MoN2 (Fd-3m)
functional: r²SCAN
average volume per atom: 25.5 A^3/atom

Sr3La3Al3Ti2ReO18 (P-1)
functional: HSE06
theoretical bandgap energy: 1.75 eV

τ-MnAl
functional: r²SCAN
E_form: -0.32 eV atom⁻¹
observed: MnAl (phase not stated): formation enthalpy -43.4 kJ/mol

CeMgCu4 (F-43m, cubic)
functional: r²SCAN
net magnetization: 0.00 μB per atom